Calculated properties

Formula & Symmetry & Case & Method & Average nearest-neighbor outward relaxation at the defect site [Å] & Maximum change in position of a host atom [Å] \\
\hline
Mg-Ir-Rh-Sn compound Mg₃Ir₂RhSn₃ & P-62m, no. 189 & V_Sn⁰ center, 27-atom host supercell & r²SCAN & -0.044 & 0.250 \\
Hf₄ZrS₈Te₂ & P3m1, no. 156 & Zr_Hf⁰ center (site 4 of 4), 45-atom host supercell & r²SCAN+D3(BJ) & 0.031 & 0.032 \\